crystal  symmetry  system  functional  remark  result
orthorhombic AlSiP3(001) surface  Pnma, No. 62  slab thickness = 6.1 Å  PBEsol  -  computed band gap E_g 1.13 eV
tetragonal FeInCu2Se4(100) surface  I-42m, No. 121  slab thickness = 14.1 Å  PBEsol  -  magnetic moment per atom 0.43 Bohr magnetons per atom
tetragonal IrRuO4  I4_1md, No. 109  -  PBEsol  -  lowest optical phonon frequency at Γ (imaginary shown as negative) 187.8 cm^-1
tetragonal NiCrSrP2  I-4m2, No. 119  -  LDA  -  electronic density of states near the Fermi level (within about 0.4 eV) 0.655 states/eV per atom
cubic Au2ScMg(110) surface  Fm-3m, No. 225  slab thickness = 11.7 Å  r2SCAN+SOC  doubtful  electronic density of states near the Fermi level (within about 0.2 eV) 0.525 states/eV per atom
monoclinic MoWZrN2(010) surface  Cc, No. 9  slab thickness = 7.8 Å  PBEsol  -  surface energy 2.62 J/m^2
GeO2  Pnma  (100) surface, 7.2 Å film  revTPSS  doubtful: it includes the strain energy of another functional's geometry  surface energy 1.06 J/m^2
RuPdGa2  -  (110) film, about 9 Å thick, with Al for the outermost Ga  v2-sregTM  -  electronic density of states near the Fermi level (within about 0.2 eV) 0.428 states/eV per atom
cubic Rh12Nb3Hf  Im-3m, No. 229  -  r²SCAN  -  cell volume per atom 14.6 Å³ per atom
triclinic Pd4RbK7S4Se4  P1, No. 1  -  r²SCAN  -  formation energy -1.07 eV per atom
rhombohedral TaFeMg2O6  R3, No. 146  -  r²SCAN  not the ground state  formation energy -2.71 eV per atom
monoclinic Cr3N2  C2/m, No. 12  P_{N} (site 2 of 3), 1 out of 18  PBEsol  -  electronic density of states near the Fermi level (within about 0.4 eV) 0.847 states/eV per atom; spin polarization near E_F 0.82 %; M_tot per cell 0.278 Bohr magnetons; largest atomic spin magnetic moment 0.477 Bohr magnetons